nitrogen dangling bond with two Si neighbours and one Ga neighbour plus an added H atom, near the interface of Si3N4 grown on the polar faces of Al0.25Ga0.75N, Al0.25Ga0.75N(0001) metal face/a-Si3N4 interface 1, 1.4 Å into the Si3N4 / r2SCAN (remark: one site in one model; shallow levels aren't counted; a lower structure may be missing; the defect moves or rebonds away from this site; the carrier is trapped on other atoms nearby) / stable charge state at the VBM of Al0.25Ga0.75N 1 e / q(EF = E_CBM), Al0.25Ga0.75N 0.00 e